Crystal; Space group; Case; Theory; Remark; Formation energy E_f [eV]
Mo6PtAl; Pm-3; neutral Al vacancy, 32-atom cell, from the pure elements; SevenNet-0 (machine-learned potential); -; 3.15
zinc-blende AlAs; -; neutral arsenic-on-aluminum antisite defect, As-rich limit, 32-atom supercell; DFT-PBEsol; -; 1.36
α-GeTe; -; neutral germanium monovacancy, +1% biaxial (0001) strain, 32-atom supercell, Te-rich conditions; DFT-PBE; doubtful: it includes the strain energy of another functional's geometry; 0.31
ScNbO4; Pmc21, No. 26; neutral oxygen monovacancy (site 4 of 4), 24-atom supercell, referenced to the pure elements; MACE-MPA-0 (machine-learned potential); -; 4.42
TaNbP2; Imm2; neutral P vacancy (next to 2 Nb and 4 Ta), 36-atom cell, from the pure elements; SevenNet-0 (machine-learned potential); -; 2.95
K4Na2Al2As3P; P1, No. 1; neutral sodium monovacancy, 24-atom supercell, referenced to the pure elements; DFT (r2SCAN); doubtful: it includes the strain energy of another functional's geometry; 1.68
ordered SnS1.75Te0.25; R3m, No. 160; neutral tin interstitial, 24-atom supercell, referenced to the pure elements; DFT-PBEsol; doubtful; -0.10
WMoS3Te; P3m1, No. 156; neutral molybdenum-on-tungsten antisite defect, 24-atom supercell, referenced to the pure elements; optB88-vdW; -; -0.16
rock-salt TiC; -; neutral carbon monovacancy, Ti-rich limit, 32-atom supercell; DFT (r2SCAN); -; -0.97
SnSi4C5; Cm; neutral C vacancy (site 4 of 5), 30-atom cell, from the pure elements; DFT (LDA); doubtful: it includes the strain energy of another functional's geometry; 4.60
LiTi2O4; I41/amd, No. 141; neutral titanium monovacancy, 28-atom supercell, referenced to the pure elements; SevenNet-l3i5 (machine-learned potential); -; 3.16
Ga3AlAs4; Pmm2; neutral As vacancy (next to 4 Ga), 32-atom cell, from the pure elements; PET-OMat-S (machine-learned potential); -; 3.01